{"compound": "SiH4 adsorbed on Cl-precovered Mo(321) with 7.2 Cl atoms per nm²", "system": "A = 1.11 nm²", "method": "rev-vdW-DF2", "remark": "an adsorbed state may be short-lived; it may split as it lands", "Bader charge on the adsorbate (net) [e]": -0.38, "ΔWF on adsorption [eV]": -0.11, "largest harmonic frequency of the adsorbed species [cm-1]": 2146}
{"compound": "SiH2Cl2 on Co/Si-terminated CoSi(100) at an EtCp precoverage of 1.9 per nm²", "system": "A = 1.56 nm²", "method": "rev-vdW-DF2", "remark": "it may split as it lands", "Bader charge on the adsorbate (net) [e]": -0.33, "ΔWF on adsorption [eV]": 0.32, "largest harmonic frequency of the adsorbed species [cm-1]": 2120}
{"compound": "SiCl2 adsorbed on Ni-terminated δ-Ni2Si(100) (axes b < a < c) precovered with 13.4 Si per nm²", "system": "1.05 nm² cell", "method": "rev-vdW-DF2", "remark": "the surface itself rearranges; the layer rearranges into a higher form than its reference, and a lower one may exist", "Bader charge on the adsorbate (net) [e]": -0.25, "ΔWF on adsorption [eV]": 0.03, "largest harmonic frequency of the adsorbed species [cm-1]": 505}
{"compound": "Cl adatom on Al/Rh-terminated RhAl(110) with 7.9 CH per nm² preadsorbed", "system": "A = 1.01 nm²", "method": "rev-vdW-DF2", "remark": "the surface itself rearranges; the search may have missed a lower arrangement of the layer", "Bader charge on the adsorbate (net) [e]": -0.82, "ΔWF on adsorption [eV]": 0.74, "largest harmonic frequency of the adsorbed species [cm-1]": 299}
{"compound": "TiF4 on Al3Ti(110) with Al termination and an H precoverage of 17.1 per nm²", "system": "A = 1.4 nm²", "method": "rev-vdW-DF2", "remark": "the search may have missed a lower arrangement of the layer", "Bader charge on the adsorbate (net) [e]": -0.39, "ΔWF on adsorption [eV]": 0.51, "largest harmonic frequency of the adsorbed species [cm-1]": 756}
{"compound": "CH3CH2I adsorbed on Ru(0001) precovered with 1.3 PhEt per nm²", "system": "1.59 nm² cell, PhEt: ethylbenzene", "method": "rev-vdW-DF2", "Bader charge on the adsorbate (net) [e]": 0.04, "ΔWF on adsorption [eV]": -0.34, "largest harmonic frequency of the adsorbed species [cm-1]": 3037}
{"compound": "HBr adsorbed on Ge(110), with one H on each top Ge atom", "system": "coverage 0.74 per nm², intact", "method": "r2SCAN+rVV10", "Bader charge on the adsorbate (net, positive for electron loss) [e]": -0.03, "adsorption-induced change in vacuum level, ΔE_vac [eV]": 0.24}
{"compound": "O2 adsorbed on Ir(211) with a precoverage of 1.8 CH2CHCH2 nm⁻²", "system": "A = 1.09 nm²", "method": "rev-vdW-DF2", "Bader charge on the adsorbate (net) [e]": -0.77, "ΔWF on adsorption [eV]": 0.43, "largest harmonic frequency of the adsorbed species [cm-1]": 604}
{"compound": "Rh(C2H4)2(acac) adsorbed on Rh(211) precovered with 1.7 acac per nm²", "system": "1.78 nm² cell, acac: acetylacetonate", "method": "rev-vdW-DF2", "Bader charge on the adsorbate (net) [e]": -0.35, "ΔWF on adsorption [eV]": -0.71, "largest harmonic frequency of the adsorbed species [cm-1]": 3127}
{"compound": "atomic Cl adsorbed on Si-terminated IrSi(011) (axes b < a < c) precovered with 19.1 Ir per nm²", "system": "1.57 nm² cell", "method": "rev-vdW-DF2", "Bader charge on the adsorbate (net) [e]": -0.32, "ΔWF on adsorption [eV]": -0.05, "largest harmonic frequency of the adsorbed species [cm-1]": 270}
{"compound": "Ni-precovered (22.4 adatoms/nm²) mixed Al/Ni termination of NiAl(110) with one H adatom added", "system": "A = 0.94 nm²", "method": "rev-vdW-DF2", "Bader charge on the adsorbate (net) [e]": -0.22, "ΔWF on adsorption [eV]": -0.03, "largest harmonic frequency of the adsorbed species [cm-1]": 1271}
{"compound": "RuCl2(CO)3 adsorbed on Al-terminated RuAl(100) precovered with 14.9 Al per nm²", "system": "1.07 nm² cell", "method": "rev-vdW-DF2", "remark": "it may split as it lands; the layer is metastable", "Bader charge on the adsorbate (net) [e]": -7.63, "ΔWF on adsorption [eV]": 0.63, "largest harmonic frequency of the adsorbed species [cm-1]": 1949}
{"compound": "CC(O)CHC(C)O adsorbed on η2-CuAl(001) terminated by Al and Cu (axes b < c < a)", "method": "rev-vdW-DF2", "Bader charge on the adsorbate (net) [e]": -4.33, "work function change upon adsorption at one adsorbate per 1.23 nm² [eV]": 0.48, "largest harmonic frequency of the adsorbed species [cm-1]": 3038}
{"compound": "Mo(PF3)6 adsorbed on Si-terminated tetragonal MoSi2(112) precovered with 2.4 H per nm²", "system": "1.65 nm² cell", "method": "rev-vdW-DF2", "Bader charge on the adsorbate (net) [e]": -0.10, "ΔWF on adsorption [eV]": 0.07, "largest harmonic frequency of the adsorbed species [cm-1]": 909}
{"compound": "Co(CH3CH(CH3)NCHCNCH(CH3)CH3) adsorbate on CoSi2(110) with mixed Co/Si termination", "method": "rev-vdW-DF2", "Bader charge on the adsorbate (net) [e]": -1.44, "work function change upon adsorption at one adsorbate per 1.62 nm² [eV]": -0.85, "largest harmonic frequency of the adsorbed species [cm-1]": 3030}
{"compound": "B2H6 adsorbed on the hydroxylated monoclinic HfO2 (001) surface (7.6 bridging OH/nm²)", "system": "undissociated, 0.95 molecules/nm²", "method": "r2SCAN+rVV10", "remark": "at best metastable, as a reacted form is lower in r2SCAN+rVV10", "Bader charge on the adsorbate (net, positive for electron loss) [e]": 0.01, "adsorption-induced change in vacuum level, ΔE_vac [eV]": -0.17}
{"compound": "cyclo[C(CH)CCHCHCH] adsorbed on Al-terminated Ni2Al3(10-11)", "method": "rev-vdW-DF2", "Bader charge on the adsorbate (net) [e]": -2.65, "work function change upon adsorption at one adsorbate per 1.21 nm² [eV]": 0.31, "largest harmonic frequency of the adsorbed species [cm-1]": 3117}
{"compound": "SiH2I2 on Si-terminated C54 TiSi2(111) with preadsorbed CH3 (10.3 nm⁻²)", "system": "A = 1.36 nm²", "method": "rev-vdW-DF2", "remark": "the surface itself rearranges; the layer rearranges into a lower form than its reference; the layer has a lower arrangement that the search missed; may include a further rebuilding of the surface", "Bader charge on the adsorbate (net) [e]": 0.02, "ΔWF on adsorption [eV]": -0.08, "largest harmonic frequency of the adsorbed species [cm-1]": 2201}
{"compound": "adsorbed SiH3SiHSiH3 on tetragonal WSi2(112) (Si termination, 6.4 Br/nm² preadsorbed)", "system": "A = 1.24 nm²", "method": "rev-vdW-DF2", "remark": "the surface itself rearranges; the layer rearranges into a higher form than its reference, and a lower one may exist; the layer has a lower arrangement that the search missed", "Bader charge on the adsorbate (net) [e]": 0.12, "ΔWF on adsorption [eV]": -0.18, "largest harmonic frequency of the adsorbed species [cm-1]": 2185}
{"compound": "Hf(HN(CH3)2)(N(CH3)2)(NH2)Cp adsorbed on Hf/N-terminated HfN(100)", "method": "rev-vdW-DF2", "remark": "some starts fell apart, so it may be short-lived", "Bader charge on the adsorbate (net) [e]": -1.62, "work function change upon adsorption at one adsorbate per 1.54 nm² [eV]": -0.82, "largest harmonic frequency of the adsorbed species [cm-1]": 3371}
{"compound": "atom of chlorine bound to the silicon-terminated (110) face of Mo3Si already covered with 5.9 iodine atoms per square nanometer", "system": "A = 1.35 nm²", "method": "rev-vdW-DF2", "Bader charge on the adsorbate (net) [e]": -0.74, "ΔWF on adsorption [eV]": 0.11, "largest harmonic frequency of the adsorbed species [cm-1]": 260}
{"compound": "MoCl5 adsorbed on chlorinated rutile TiO2(110) with 2.6 terminal and 2.6 bridging Cl per nm²", "system": "undissociated, 0.87 molecules/nm²", "method": "r2SCAN+rVV10", "Bader charge on the adsorbate (net, positive for electron loss) [e]": -0.01, "adsorption-induced change in vacuum level, ΔE_vac [eV]": 0.02, "adsorbate spin magnetic moment from Hirshfeld partitioning (absolute value) [μB]": 0.96}
{"compound": "atomic F on RuSi(110) (CsCl structure, Ru/Si termination) precovered with 3.1 Cl nm⁻²", "system": "A = 0.97 nm²", "method": "rev-vdW-DF2", "Bader charge on the adsorbate (net) [e]": -0.86, "ΔWF on adsorption [eV]": 0.19, "largest harmonic frequency of the adsorbed species [cm-1]": 600}
{"compound": "HfI4 precursor or reactant on an unpassivated monoclinic ZrO2(-111) surface", "system": "undissociated, 0.75 molecules/nm²", "method": "r2SCAN+rVV10", "Bader charge on the adsorbate (net, positive for electron loss) [e]": -0.04, "adsorption-induced change in vacuum level, ΔE_vac [eV]": 1.01}
{"compound": "CH3C(CH)NH2* on Pt(111)", "method": "rev-vdW-DF2", "Bader charge on the adsorbate (net) [e]": 0.10, "work function change upon adsorption at one adsorbate per 1.29 nm² [eV]": -1.10, "largest harmonic frequency of the adsorbed species [cm-1]": 3403}
{"compound": "Pt(CH2CHCH2)2 adsorbed on Si-terminated PtSi(011) (axes b < a < c) precovered with 3.8 N(CH3)2 per nm²", "system": "1.58 nm² cell", "method": "rev-vdW-DF2", "Bader charge on the adsorbate (net) [e]": -1.56, "ΔWF on adsorption [eV]": -0.17, "largest harmonic frequency of the adsorbed species [cm-1]": 3128}
{"compound": "adsorbed SiH3SiH2 on Si-terminated Mo5Si3(110)", "method": "rev-vdW-DF2", "Bader charge on the adsorbate (net) [e]": -0.18, "work function change upon adsorption at one adsorbate per 1.01 nm² [eV]": -0.17}
{"compound": "SiHCl3 on Ni/Si-terminated NiSi(111) at an EtCp precoverage of 1.9 per nm²", "system": "A = 1.54 nm²", "method": "rev-vdW-DF2", "Bader charge on the adsorbate (net) [e]": -0.06, "ΔWF on adsorption [eV]": 0.19, "largest harmonic frequency of the adsorbed species [cm-1]": 2152}
{"compound": "CHC adsorbate on the silicon-terminated (10-12) face of NbSi2 already covered by 11.7 additional silicon atoms per square nanometer", "system": "A = 1.53 nm²", "method": "rev-vdW-DF2", "remark": "the surface itself rearranges; the layer has a lower arrangement that the search missed", "Bader charge on the adsorbate (net) [e]": -2.89, "ΔWF on adsorption [eV]": -0.11, "largest harmonic frequency of the adsorbed species [cm-1]": 2918}
{"compound": "atomic H adsorbed on Si-terminated NiSi2(111) precovered with 13.0 Si per nm²", "system": "A = 1.15 nm²", "method": "rev-vdW-DF2", "Bader charge on the adsorbate (net) [e]": -0.61, "ΔWF on adsorption [eV]": -0.07, "largest harmonic frequency of the adsorbed species [cm-1]": 2050}
{"compound": "Cu(CF3C(O)CC(CF3)O)(hfac) adsorbed on Al/Cu-terminated θ-CuAl2(101)", "system": "hfac: hexafluoroacetylacetonate", "method": "rev-vdW-DF2", "remark": "the surface itself rearranges", "Bader charge on the adsorbate (net) [e]": -3.28, "work function change upon adsorption at one adsorbate per 1.88 nm² [eV]": 0.61, "largest harmonic frequency of the adsorbed species [cm-1]": 3127}
{"compound": "Al(CH3)3 on the Al/Ir-terminated (110) surface of IrAl at an initial PF3 coverage of 2.9 nm⁻²", "system": "A = 1.02 nm²", "method": "rev-vdW-DF2", "remark": "a bond is so stretched that an adsorbate may be little more than its pieces; an adsorbed state may be short-lived", "Bader charge on the adsorbate (net) [e]": 0.52, "ΔWF on adsorption [eV]": -0.13, "largest harmonic frequency of the adsorbed species [cm-1]": 3096}